Compound & Symmetry & Method & Remark & Formation energy referenced to the Pmm2 phases of GeSc$_2$Se$_2$Te$_2$ and GeBi$_2$Se$_2$Te$_2$ [meV per atom] \\
\hline
orthorhombic GeScBiSe$_2$Te$_2$ & Pmm2 & MACE-MPA-0 (machine-learned potential) & doubtful: the cell and its end members may not have kept one structure & -7.199 \\